{"compound": "Fe₆MnBa₇F₃₄", "space_group": "C2/m", "method": "r²SCAN+U", "onset of opposite-spin states below the top of the valence band [eV]": 2.05, "absolute difference between majority- and minority-spin CBM energies [eV]": 0.10}